{"formula": "CsGeI₃ (112̄0) covered by rhombohedral MoS₂ (0001)", "xc": "r²SCAN+rVV10", "work of separation [J m⁻²]": 0.14, "minimum atom–atom distance between film and substrate [angstrom]": 3.43, "interface dipole [eV]": 0.14}
{"formula": "SrZn₂As₂ (0001) covered by rhombohedral Al₂O₃ (0001)", "xc": "r²SCAN+rVV10", "work of separation [J m⁻²]": 0.97, "minimum atom–atom distance between film and substrate [angstrom]": 2.05, "interface dipole [eV]": -0.20}